Compound & Space group & Case & Functional & Remark & Result \\
\hline
Ta$_{3}$Al$_{5}$ & Pmmm, No. 47 & zirconium substituting for tantalum (next to 10 Al and 2 Ta), +1.2% equibiaxial strain parallel to (010), Zr doping level 16.7% & PBE & - & length of lattice vector a 3.909 Å; lattice parameter b 4.086 Å; length of lattice vector c 8.397 Å; average distance from the dopant site to its 12 nearest neighbors 2.902 Å; change in average atomic volume 1.203 % \\
In$_{2}$SSe$_{2}$ & Cm, No. 8 & ultrathin sheet, 1 layer thick & LDA & doubtful & ionisation energy 6.41 eV \\
SnSSe & P3m1, No. 156 & ultrathin sheet, 4 layers thick & LDA & doubtful & ionisation energy 6.41 eV \\
Ga7AlAs8 & Cm & neutral Ga vacancy (site 4 of 5), 32-atom cell, from the pure elements & PBE & - & formation energy E$_{f}$ 3.14 eV \\